Computed values

## arsenic selenide, free-standing 2D crystal, ε = +1.6% along the shortest lattice translation, zero transverse strain
PBEsol results
ΔE vs. the undeformed cell: 0.502 meV atom⁻¹
in-plane uniaxial stress (+ tensile, − compressive): 0.195 N/m

## TiSi (space group Cmmm), -1.5% biaxial strain in the (001) plane
PET-OMAD-S (machine-learned potential) results
ΔE vs. the undeformed cell: 5.002 meV atom⁻¹
half-trace of the in-plane stress tensor (compression negative): -3.823 GPa

## SnSi$_{4}$Ge$_{5}$ (space group R3m, no. 160), under biaxial strain of -3% in the (0001) plane
MACE-MPA-0 (machine-learned potential) results
ΔE vs. the undeformed cell: 18.73 meV atom⁻¹
half-trace of the in-plane stress tensor (compression negative): -4.496 GPa

## Ga6N5P (space group Cm), +3% biaxial strain in the (001) plane, other dimensions held
GFN1-xTB (tight binding) results
ΔE vs. the undeformed cell: 15.68 meV atom⁻¹
half-trace of the in-plane stress tensor (compression negative): 5.377 GPa

## Pb$_{2}$Sn$_{4}$S$_{3}$Se$_{3}$ (space group P2/m, no. 10), under biaxial strain of -0.8% in the (001) plane
PBE results
ΔE vs. the undeformed cell: 0.882 meV atom⁻¹
half-trace of the in-plane stress tensor (compression negative): -0.648 GPa

## Fe$_{2}$CoPdNi$_{4}$ (space group C2/m, no. 12), uniaxially strained by +1.5% along [010], zero transverse strain
EAM (force field) results
ΔE vs. the undeformed cell: 1.489 meV atom⁻¹
σ$_{uniaxial}$ (tensile > 0): 2.692 GPa

## Fe$_{8}$Co$_{7}$Ni (space group P4/mmm, no. 123), under biaxial strain of +1% in the (001) plane
MEAM (force field) results
ΔE vs. the undeformed cell: 0.965 meV atom⁻¹
half-trace of the in-plane stress tensor (compression negative): 1.361 GPa

## In$_{2}$PAs (space group Cm, no. 8), uniaxially strained by +2% along [100], zero transverse strain
LDA results
ΔE vs. the undeformed cell: 3.590 meV atom⁻¹
σ$_{uniaxial}$ (tensile > 0): 2.170 GPa

## Ba2TiSnO6 (space group P4/mmm), +0.75% uniaxial strain along [100]
rigid-ion Morse (force field) results
ΔE vs. the undeformed cell: 0.408 meV atom⁻¹
σ$_{uniaxial}$ (tensile > 0): 1.289 GPa

## Mg3Zn2O5 (space group C2/m), +1.6% biaxial strain in the (001) plane
PET-OMAD-S (machine-learned potential) results
ΔE vs. the undeformed cell: 4.375 meV atom⁻¹
half-trace of the in-plane stress tensor (compression negative): 4.452 GPa

## Mg$_{3}$ZnO$_{4}$ (space group Pm-3m, no. 221), under uniaxial strain of +1% in the [110] direction
PBE results
ΔE vs. the undeformed cell: 0.710 meV atom⁻¹
σ$_{uniaxial}$ (tensile > 0): 2.557 GPa

## zinc-blende BP (space group F-43m), +1.5% uniaxial strain along [111]
PET-OMat-S (machine-learned potential) results
ΔE vs. the undeformed cell: 2.831 meV atom⁻¹
σ$_{uniaxial}$ (tensile > 0): 5.235 GPa

## Sn$_{7}$Si$_{9}$ (space group R3m, no. 160), under biaxial strain of -1.5% in the (0001) plane
SevenNet-l3i5 (machine-learned potential) results
ΔE vs. the undeformed cell: 3.845 meV atom⁻¹
half-trace of the in-plane stress tensor (compression negative): -1.565 GPa

## B1 indium(III) antimonide, under uniaxial strain of +1% in the [111] direction
PBEsol results
ΔE vs. the undeformed cell: -0.097 meV atom⁻¹
σ$_{uniaxial}$ (tensile > 0): 0.047 GPa

## TiSiO4 (space group Cmmm), -1.5% biaxial strain in the (010) plane
PBE results
ΔE vs. the undeformed cell: 9.907 meV atom⁻¹
half-trace of the in-plane stress tensor (compression negative): -11.62 GPa

## AlBN$_{2}$ (space group P3m1, no. 156), under biaxial strain of -3% in the (0001) plane
PET-MAD-S 1.6 (machine-learned potential) results
ΔE vs. the undeformed cell: 31.11 meV atom⁻¹
half-trace of the in-plane stress tensor (compression negative): -21.60 GPa

## wurtzite-derived zinc silicon nitride, under biaxial strain of +0.5% in the (001) plane
SevenNet-l3i5 (machine-learned potential) results
ΔE vs. the undeformed cell: 0.726 meV atom⁻¹
half-trace of the in-plane stress tensor (compression negative): 2.177 GPa

## Co$_{2}$AgAu (space group P-6m2, no. 187), under uniaxial strain of +2.25% in the [1-100] direction
EAM (force field) results
ΔE vs. the undeformed cell: 2.860 meV atom⁻¹
σ$_{uniaxial}$ (tensile > 0): 2.848 GPa

## YRe$_{2}$SiC (space group Cmcm, no. 63), +2% equibiaxial strain in (001), other strain components zero
PBE results
remark: doubtful
ΔE vs. the undeformed cell: 16.09 meV atom⁻¹

## MgZnO$_{2}$ (space group Cm, no. 8), under uniaxial strain of +1.5% in the [010] direction
PBE results
ΔE vs. the undeformed cell: 0.951 meV atom⁻¹
σ$_{uniaxial}$ (tensile > 0): 1.722 GPa

## α-gallium(III) nitride, uniaxially strained by +2% along [0001], zero transverse strain
PBEsol results
ΔE vs. the undeformed cell: 5.146 meV atom⁻¹
σ$_{uniaxial}$ (tensile > 0): 7.404 GPa

## 15R-silicon carbide (space group R3m, no. 160), under biaxial strain of +1.2% in the (0001) plane
Vashishta (force field) results
ΔE vs. the undeformed cell: 4.070 meV atom⁻¹
half-trace of the in-plane stress tensor (compression negative): 5.142 GPa

## NaLiNb$_{2}$O$_{6}$ (space group R3, no. 146), under biaxial strain of -1.6% in the (0001) plane
PET-OMAD-S+D3(BJ) (machine-learned potential) results
ΔE vs. the undeformed cell: 6.029 meV atom⁻¹
half-trace of the in-plane stress tensor (compression negative): -5.280 GPa

## VSnSe$_{4}$, free-standing 2D crystal, +1% in-plane uniaxial strain perpendicular to the shortest lattice vector
PET-OMat-S (machine-learned potential) results
ΔE vs. the undeformed cell: 0.639 meV atom⁻¹
in-plane uniaxial stress (+ tensile, − compressive): 0.506 N/m

## In$_{4}$PAsSb$_{2}$ (space group R3m, no. 160), +3% [1-100]/[0001] shear strain
PBEsol results
ΔE vs. the undeformed cell: 1.756 meV atom⁻¹
shear stress τ: 0.624 GPa

## Zr$_{2}$Br$_{5}$Cl$_{3}$ (space group P1, no. 1), under biaxial strain of -1.2% in the (010) plane
PBE+D3(BJ) results
ΔE vs. the undeformed cell: 1.138 meV atom⁻¹
half-trace of the in-plane stress tensor (compression negative): -0.425 GPa

## α-molybdenum monoboride, under biaxial strain of -3.6% in the (110) plane
PET-OMAD-S (machine-learned potential) results
ΔE vs. the undeformed cell: 57.22 meV atom⁻¹
half-trace of the in-plane stress tensor (compression negative): -27.31 GPa

## Ga$_{2}$AlBN$_{4}$ (space group Pm, no. 6), under biaxial strain of -2% in the (001) plane
LDA results
ΔE vs. the undeformed cell: 11.88 meV atom⁻¹
half-trace of the in-plane stress tensor (compression negative): -10.29 GPa

## Al$_{2}$AsSb (space group R3m, no. 160), under biaxial strain of +1% in the (0001) plane
r²SCAN+rVV10 results
ΔE vs. the undeformed cell: 2.234 meV atom⁻¹
half-trace of the in-plane stress tensor (compression negative): 1.375 GPa

## Na4Mg2SeS3 (space group Fmm2), +4.5% uniaxial strain along [010]
PET-OMat-S (machine-learned potential) results
ΔE vs. the undeformed cell: 6.216 meV atom⁻¹
σ$_{uniaxial}$ (tensile > 0): 1.728 GPa

## Zn$_{2}$SSe (space group P3m1, no. 156), under biaxial strain of +2% in the (0001) plane
RPBE results
ΔE vs. the undeformed cell: 6.212 meV atom⁻¹
half-trace of the in-plane stress tensor (compression negative): 2.186 GPa

## Sr2N (space group R-3m), -0.5% uniaxial strain along [0001]
PET-OMAD-S (machine-learned potential) results
ΔE vs. the undeformed cell: 0.028 meV atom⁻¹
σ$_{uniaxial}$ (tensile > 0): -0.041 GPa